When rhenium at a substitutional site in cubic diamond (C) (charge 0, spin 1/2, about D2d symmetry, nucleus: C with 3 C at 1.51 Å and 1 Re at 1.85 Å, 1.85 Å from the atom with the most spin, mean of 4 alike) is calculated with PBEsol on HSE06 geometries, the A_iso(¹³C) is -11.1 MHz, the dipolar part of the ¹³C hyperfine interaction, (A∥ − A_iso)/2 is 0.81 MHz and the ∫(ρ↑ − ρ↓) dV over the atom's Voronoi cell is 0.023 electrons.
We ran PBEsol on HSE06 geometries on a hydrogen interstitial defect neighboring beryllium on the silicon site in 4H-SiC (4H polytype, charge 0, spin 1/2, on the quasi-cubic site of Si, about C1 symmetry, nucleus: C with 4 Si at 1.89 to 1.92 Å, 3.03 Å from the atom with the most spin) and found that its A_iso(¹³C) is 3.95 MHz, its dipolar part of the ¹³C hyperfine interaction, (A∥ − A_iso)/2 is 6.00 MHz and its ∫(ρ↑ − ρ↓) dV over the atom's Voronoi cell is 0.055 electrons.